Relaxed structures from a DFT study of Ge on B's site at the B core of the 90° Shockley partial in BAs (F-43m)

They can include metastable forms and reference structures, such as a clean host or a free molecule. Learned potentials proposed many of the starting structures, and made any amorphous part.

The defect in the dipole's cell (As288B287Ge, net moment 1 μB), relaxed in r2SCAN:
576
Lattice="16.5858 -16.6472 0.0114 18.557 16.6472 -0.0169 0 0 13.5337" pbc="T T T"
As 17.325 -14.204 0.031
B 19.235 -13.491 0.032
As 13.287 -11.445 0.019
As 19.15 -11.42 0.02
B 15.238 -10.738 0.021
B 21.067 -10.699 0.016
As 9.281 -8.685 0.016
As 15.204 -8.657 0.015
As 21.04 -8.645 0.01
B 17.161 -7.965 0.014
As 17.181 -5.889 0.012
As 22.988 -5.911 0.003
B 24.933 -5.256 0.017
B 7.248 -5.189 0.011
B 13.265 -5.178 0.008
B 19.144 -5.2 0.009
As 24.966 -3.205 0.022
As 7.173 -3.105 0.012
As 13.348 -3.091 0.01
As 19.228 -3.127 0.009
B 3.207 -2.432 0.031
B 15.361 -2.414 0.009
B 21.198 -2.445 0
As 15.581 -0.339 0.021
B 0.98 0.355 0.05
B 17.564 0.353 0.005
As 17.797 2.425 0.009
As 29.999 2.372 0.018
As 6.494 2.497 0.015
As 12.076 2.564 0.034
B 25.825 3.005 0.021
B 19.786 3.118 0.006
B 31.939 3.125 0.014
B 14.011 3.184 0.013
As 25.848 5.124 0.009
As 14.082 5.235 0.01
As 19.89 5.192 0.007
B 27.839 5.839 0.003
B 16.025 5.908 0.007
B 21.873 5.872 0.008
As 10.254 7.99 -0.005
As 16.054 7.968 0.007
As 21.903 7.957 0.007
B 12.194 8.645 0.013
B 23.872 8.646 0.01
B 17.994 8.661 0.005
As 12.184 10.682 0.026
As 17.974 10.731 0.004
As 23.851 10.74 0.005
B 14.106 11.378 -0.004
B 19.911 11.43 0.004
As 19.831 13.505 0.007
B 15.942 14.18 -0.002
B 26.908 -2.583 0.089
As 2.966 -0.342 0.086
B 6.712 0.392 0.101
B 11.603 0.58 0.303
As 27.207 -0.586 0.36
B 9.97 0.585 1.061
As 29.478 -0.552 1.548
As 10.314 -3.036 1.611
As 9.333 2.556 1.553
As 14.405 -14.217 1.717
B 16.33 -13.501 1.72
As 16.235 -11.429 1.711
As 22.038 -11.39 1.698
B 12.255 -10.787 1.708
B 18.17 -10.729 1.71
As 12.237 -8.677 1.7
As 18.137 -8.658 1.705
As 23.929 -8.635 1.685
B 8.29 -7.972 1.71
B 14.212 -7.971 1.707
B 20.078 -7.96 1.702
B 25.874 -7.996 1.697
As 25.873 -5.968 1.704
As 14.232 -5.877 1.706
As 20.096 -5.896 1.7
As 8.289 -5.848 1.7
B 27.805 -5.317 1.746
B 16.214 -5.195 1.705
B 22.045 -5.216 1.696
B 10.284 -5.144 1.657
As 4.233 -3.109 1.724
As 16.299 -3.115 1.707
As 22.114 -3.149 1.695
B 29.699 -2.578 1.695
B 24.065 -2.49 1.708
B 6.186 -2.372 1.736
B 12.393 -2.357 1.682
B 18.288 -2.426 1.7
As 18.484 -0.352 1.694
As 24.23 -0.406 1.675
B 20.48 0.341 1.673
B 33.225 0.345 1.698
B 14.702 0.368 1.723
As 14.908 2.444 1.705
As 20.745 2.41 1.691
As 3.635 2.458 1.714
B 28.871 2.977 1.703
B 16.869 3.129 1.702
B 22.781 3.073 1.692
B 5.514 3.199 1.696
B 11.186 3.317 1.693
As 28.827 5.114 1.695
As 16.968 5.201 1.699
As 22.858 5.163 1.696
As 11.209 5.319 1.698
B 24.86 5.827 1.712
B 13.147 5.942 1.699
B 18.929 5.892 1.698
B 7.357 5.986 1.658
As 24.876 7.947 1.701
As 13.16 7.978 1.704
As 18.965 7.967 1.698
B 15.091 8.661 1.699
B 20.923 8.66 1.697
As 15.071 10.715 1.699
As 20.905 10.743 1.698
B 16.992 11.42 1.696
B 22.859 11.451 1.699
As 16.914 13.487 1.692
B 18.824 14.199 1.697
As 18.607 16.29 1.71
As 27.798 -3.291 1.783
As 12.737 -0.282 1.766
B 3.941 0.378 1.782
As 26.737 2.308 1.761
As 5.995 -0.27 1.886
B 26.195 0.278 1.888
As 9.872 -0.238 3.066
B 9.409 -2.303 3.297
B 30.228 0.304 3.332
B 8.347 3.286 3.264
As 8.33 5.309 3.321
As 17.327 -14.204 3.411
B 19.237 -13.488 3.412
As 13.279 -11.454 3.399
As 19.148 -11.423 3.402
B 15.233 -10.745 3.4
B 21.068 -10.717 3.395
As 9.279 -8.69 3.399
As 15.203 -8.664 3.396
As 21.036 -8.661 3.392
B 11.251 -7.964 3.389
B 17.16 -7.969 3.395
B 22.966 -7.973 3.382
As 17.182 -5.894 3.393
As 22.971 -5.935 3.388
As 11.261 -5.848 3.373
B 24.912 -5.311 3.39
B 13.255 -5.165 3.398
B 19.143 -5.202 3.391
B 7.307 -5.115 3.399
As 24.928 -3.291 3.393
As 30.632 -3.203 3.411
As 13.316 -3.068 3.406
As 19.227 -3.13 3.388
As 7.294 -2.975 3.396
B 3.188 -2.434 3.406
B 15.347 -2.408 3.403
B 21.19 -2.444 3.385
As 21.359 -0.369 3.374
As 32.266 -0.384 3.354
As 2.955 -0.341 3.426
As 15.565 -0.334 3.436
B 23.315 0.297 3.356
B 0.981 0.356 3.404
B 11.813 0.401 3.449
B 17.569 0.354 3.407
As 17.804 2.426 3.392
As 23.716 2.358 3.412
As 29.962 2.378 3.38
As 12.037 2.488 3.377
As 6.468 2.561 3.4
B 13.985 3.148 3.393
B 19.794 3.117 3.386
B 31.921 3.113 3.382
As 25.842 5.121 3.428
As 14.068 5.213 3.39
As 19.896 5.195 3.387
B 27.838 5.832 3.395
B 16.016 5.895 3.39
B 21.881 5.877 3.387
B 10.251 5.977 3.38
As 10.251 8 3.389
As 16.047 7.959 3.389
As 21.914 7.969 3.386
B 12.195 8.642 3.399
B 17.989 8.656 3.389
B 23.89 8.669 3.389
As 12.186 10.674 3.416
As 17.968 10.728 3.388
As 23.884 10.781 3.385
B 14.098 11.389 3.397
B 19.904 11.426 3.387
As 19.82 13.501 3.386
B 15.931 14.182 3.382
B 26.827 -2.592 3.483
B 25.813 3.002 3.466
As 26.521 -0.586 3.741
B 6.92 0.565 3.693
B 8.566 0.557 4.402
As 9.191 2.524 4.936
As 10.298 -3.015 5.043
As 24.242 -0.559 4.954
B 7.369 5.958 5.036
As 14.385 -14.221 5.095
B 16.319 -13.508 5.099
As 16.228 -11.434 5.094
As 22.035 -11.385 5.094
B 12.279 -10.758 5.09
B 18.164 -10.734 5.092
As 12.254 -8.666 5.079
As 18.13 -8.664 5.089
As 23.934 -8.648 5.068
B 8.288 -7.974 5.091
B 14.221 -7.965 5.086
B 20.07 -7.969 5.083
B 25.871 -7.984 5.087
As 25.869 -5.954 5.095
As 8.29 -5.851 5.086
As 14.242 -5.879 5.082
As 20.086 -5.908 5.083
B 27.804 -5.302 5.116
B 16.222 -5.195 5.084
B 22.028 -5.236 5.078
B 10.277 -5.136 5.067
As 27.789 -3.272 5.145
As 22.084 -3.186 5.078
As 4.217 -3.124 5.087
As 16.312 -3.119 5.084
B 24.024 -2.573 5.073
B 29.651 -2.501 5.093
B 6.152 -2.37 5.083
B 18.298 -2.425 5.081
B 12.348 -2.35 5.12
As 18.502 -0.351 5.087
As 29.46 -0.41 5.076
B 20.476 0.346 5.071
B 33.2 0.342 5.063
B 3.838 0.374 5.125
B 14.601 0.373 5.141
As 14.897 2.443 5.09
As 20.734 2.417 5.082
As 3.632 2.463 5.093
B 16.867 3.125 5.082
B 22.751 3.095 5.082
B 28.948 3.079 5.098
B 5.517 3.217 5.094
B 11.132 3.184 5.06
As 11.178 5.243 5.064
As 16.967 5.199 5.081
As 22.849 5.177 5.083
As 28.876 5.166 5.084
B 13.123 5.905 5.081
B 18.93 5.889 5.08
B 24.847 5.852 5.097
As 13.147 7.954 5.086
As 18.964 7.964 5.079
As 24.871 7.959 5.085
B 15.084 8.644 5.08
B 20.923 8.655 5.079
As 15.068 10.7 5.081
As 20.902 10.737 5.076
B 16.987 11.419 5.078
B 22.853 11.441 5.076
As 16.913 13.492 5.077
B 18.826 14.2 5.077
As 18.609 16.291 5.068
As 5.792 -0.285 5.171
As 12.534 -0.26 5.232
As 26.978 2.342 5.15
B 27.497 0.3 5.278
As 8.673 -0.279 6.389
As 11.278 -5.875 6.744
B 9.132 -2.345 6.661
As 21.421 -0.373 6.736
B 23.453 0.303 6.709
As 23.746 2.367 6.746
B 8.347 3.257 6.67
As 8.323 5.287 6.721
As 17.321 -14.205 6.792
B 19.232 -13.492 6.79
As 13.284 -11.448 6.787
As 19.147 -11.421 6.784
B 15.235 -10.74 6.788
B 21.062 -10.699 6.776
As 9.282 -8.688 6.784
As 15.203 -8.658 6.782
As 21.036 -8.647 6.775
B 11.258 -7.978 6.766
B 17.16 -7.966 6.781
B 22.971 -7.963 6.76
As 17.181 -5.89 6.78
As 22.981 -5.919 6.77
B 24.922 -5.269 6.785
B 7.253 -5.178 6.776
B 13.268 -5.183 6.773
B 19.143 -5.201 6.777
As 24.955 -3.226 6.789
As 30.629 -3.209 6.774
As 7.183 -3.087 6.767
As 13.356 -3.096 6.77
As 19.228 -3.127 6.776
B 3.204 -2.431 6.79
B 15.368 -2.416 6.773
B 21.197 -2.445 6.769
As 32.327 -0.374 6.768
As 2.961 -0.341 6.822
As 15.601 -0.34 6.78
B 30.375 0.294 6.763
B 0.971 0.354 6.798
B 6.741 0.402 6.839
B 17.576 0.353 6.768
As 17.802 2.426 6.775
As 29.989 2.367 6.789
As 6.49 2.494 6.775
As 12.081 2.564 6.784
B 25.821 3.008 6.792
B 19.788 3.119 6.773
B 31.93 3.122 6.782
B 14.014 3.186 6.773
As 25.847 5.125 6.779
As 14.082 5.235 6.774
As 19.892 5.193 6.773
B 27.839 5.837 6.773
B 16.025 5.909 6.772
B 21.874 5.874 6.775
B 10.25 5.951 6.753
As 10.251 7.982 6.76
As 16.053 7.968 6.773
As 21.905 7.959 6.773
B 12.191 8.642 6.778
B 23.874 8.649 6.776
B 17.994 8.662 6.77
As 12.18 10.68 6.792
As 17.972 10.732 6.77
As 23.855 10.745 6.77
B 14.099 11.385 6.765
B 19.909 11.431 6.769
As 19.828 13.506 6.77
B 15.932 14.184 6.767
B 26.884 -2.593 6.852
B 11.653 0.575 7.023
As 27.107 -0.594 7.069
B 10 0.558 7.674
As 10.319 -3.058 8.335
As 9.342 2.528 8.291
As 23.929 -8.641 8.445
B 10.286 -5.16 8.406
B 12.405 -2.36 8.44
As 29.447 -0.523 8.404
As 24.229 -0.406 8.449
B 20.481 0.341 8.443
B 5.503 3.21 8.446
B 11.187 3.307 8.448
B 7.357 5.977 8.406
As 14.406 -14.217 8.482
B 16.331 -13.501 8.484
As 16.236 -11.429 8.478
As 22.033 -11.385 8.457
B 12.256 -10.788 8.477
B 18.17 -10.729 8.476
As 12.238 -8.678 8.468
As 18.137 -8.658 8.472
B 8.289 -7.973 8.476
B 14.212 -7.972 8.475
B 20.077 -7.96 8.469
B 25.873 -7.998 8.462
As 25.872 -5.971 8.47
As 14.232 -5.878 8.473
As 20.096 -5.896 8.468
As 8.289 -5.849 8.461
B 27.801 -5.314 8.509
B 16.215 -5.195 8.473
B 22.044 -5.216 8.463
As 27.8 -3.288 8.541
As 4.229 -3.113 8.485
As 16.301 -3.114 8.475
As 22.115 -3.149 8.464
B 29.695 -2.553 8.474
B 24.066 -2.49 8.474
B 6.183 -2.375 8.49
B 18.289 -2.425 8.469
As 18.486 -0.351 8.463
As 12.788 -0.278 8.5
B 33.231 0.345 8.461
B 3.919 0.375 8.518
B 14.736 0.372 8.479
As 26.74 2.302 8.524
As 14.914 2.448 8.466
As 20.745 2.41 8.459
As 3.628 2.458 8.472
B 28.872 2.97 8.475
B 16.873 3.131 8.467
B 22.781 3.074 8.461
As 28.828 5.109 8.466
As 16.97 5.202 8.464
As 22.858 5.164 8.464
As 11.207 5.313 8.458
B 24.86 5.827 8.48
B 13.146 5.94 8.464
B 18.931 5.893 8.464
As 24.876 7.947 8.468
As 13.159 7.977 8.469
As 18.965 7.968 8.463
B 15.09 8.662 8.464
B 20.923 8.661 8.463
As 15.069 10.717 8.464
As 20.904 10.743 8.463
B 16.991 11.422 8.461
B 22.858 11.45 8.462
As 16.914 13.49 8.458
B 18.825 14.2 8.46
As 18.611 16.292 8.466
As 5.953 -0.283 8.581
B 26.188 0.278 8.645
As 10.016 -0.347 9.61
B 9.43 -2.354 10.037
B 8.341 3.284 10.018
B 22.969 -7.975 10.144
As 11.26 -5.844 10.137
As 21.36 -0.368 10.143
As 32.312 -0.374 10.141
B 23.312 0.297 10.126
B 30.32 0.305 10.109
As 29.982 2.373 10.149
As 12.041 2.49 10.134
As 8.324 5.313 10.074
B 10.252 5.974 10.142
As 17.328 -14.204 10.176
B 19.237 -13.49 10.177
As 13.285 -11.451 10.167
As 19.149 -11.423 10.168
B 15.237 -10.742 10.168
B 21.068 -10.716 10.161
As 9.279 -8.69 10.165
As 15.205 -8.662 10.164
As 21.038 -8.66 10.159
B 11.251 -7.961 10.156
B 17.162 -7.968 10.163
As 17.183 -5.892 10.161
As 22.974 -5.934 10.153
B 24.915 -5.306 10.156
B 13.254 -5.163 10.164
B 19.143 -5.201 10.159
B 7.307 -5.116 10.162
As 24.936 -3.284 10.16
As 30.64 -3.202 10.171
As 13.316 -3.065 10.172
As 19.228 -3.129 10.157
As 7.291 -2.974 10.152
B 26.842 -2.598 10.245
B 3.19 -2.436 10.17
B 15.346 -2.406 10.171
B 21.191 -2.443 10.154
As 2.955 -0.343 10.185
As 15.565 -0.332 10.206
B 0.986 0.356 10.165
B 11.861 0.398 10.182
B 17.569 0.355 10.178
As 17.803 2.427 10.16
As 23.718 2.357 10.179
As 6.437 2.582 10.155
B 25.817 2.997 10.229
B 13.989 3.149 10.156
B 19.793 3.117 10.154
B 31.931 3.119 10.15
As 25.844 5.118 10.195
As 14.071 5.216 10.154
As 19.895 5.195 10.154
B 27.84 5.832 10.162
B 16.018 5.895 10.155
B 21.88 5.877 10.154
As 10.251 8 10.153
As 16.049 7.96 10.154
As 21.913 7.969 10.153
B 12.196 8.645 10.164
B 17.99 8.657 10.154
B 23.89 8.669 10.156
As 12.188 10.678 10.179
As 17.969 10.728 10.153
As 23.883 10.781 10.15
B 14.103 11.39 10.163
B 19.905 11.426 10.153
As 19.822 13.501 10.151
B 15.94 14.186 10.151
B 6.673 0.553 10.357
As 26.604 -0.593 10.486
Ge 8.561 0.487 11.168
As 24.258 -0.544 11.716
As 9.233 2.694 11.748
As 12.253 -8.66 11.848
As 23.936 -8.645 11.833
B 22.032 -5.234 11.844
B 10.273 -5.134 11.836
As 22.092 -3.183 11.844
As 10.298 -3.013 11.819
B 24.03 -2.558 11.838
B 18.296 -2.424 11.85
As 29.514 -0.407 11.822
B 20.474 0.346 11.841
B 33.248 0.346 11.834
As 20.734 2.417 11.85
B 22.752 3.095 11.849
B 11.182 3.223 11.832
As 16.966 5.199 11.848
As 22.848 5.177 11.85
As 28.88 5.167 11.85
As 11.198 5.271 11.832
B 13.138 5.921 11.848
B 18.929 5.888 11.847
B 7.368 5.96 11.802
As 18.964 7.963 11.846
B 15.091 8.647 11.846
B 20.922 8.654 11.846
As 15.075 10.7 11.845
As 20.9 10.735 11.843
B 16.993 11.419 11.845
B 22.852 11.436 11.843
As 16.922 13.49 11.842
B 18.835 14.201 11.846
As 18.638 16.294 11.846
As 14.398 -14.22 11.864
B 16.327 -13.505 11.868
As 16.233 -11.432 11.862
As 22.034 -11.382 11.864
B 12.282 -10.754 11.857
B 18.168 -10.733 11.861
As 18.133 -8.662 11.856
B 8.288 -7.974 11.857
B 14.221 -7.962 11.853
B 20.073 -7.968 11.851
B 25.874 -7.981 11.853
As 8.287 -5.851 11.852
As 14.24 -5.875 11.85
As 20.089 -5.907 11.851
As 25.874 -5.949 11.86
B 27.81 -5.3 11.883
B 16.22 -5.193 11.852
As 27.803 -3.269 11.909
As 4.213 -3.13 11.855
As 16.309 -3.117 11.853
B 29.669 -2.503 11.853
B 6.151 -2.379 11.852
B 12.344 -2.35 11.888
As 18.498 -0.35 11.858
B 3.805 0.371 11.908
B 14.586 0.376 11.911
As 26.992 2.336 11.913
As 14.891 2.444 11.859
As 3.625 2.462 11.865
B 16.864 3.125 11.85
B 28.959 3.08 11.86
B 5.511 3.218 11.868
B 24.847 5.851 11.862
As 13.154 7.965 11.853
As 24.871 7.958 11.851
As 5.741 -0.3 11.96
As 12.506 -0.261 12.005
B 27.559 0.298 12.038
As 8.658 -0.356 13.408
B 11.256 -7.97 13.536
B 22.976 -7.959 13.529
As 11.273 -5.863 13.52
As 30.642 -3.221 13.53
B 9.136 -2.395 13.479
As 21.422 -0.374 13.504
As 32.361 -0.375 13.526
B 23.454 0.299 13.469
B 30.42 0.302 13.496
As 23.748 2.365 13.512
B 8.34 3.298 13.477
As 8.318 5.318 13.505
B 10.255 5.96 13.525
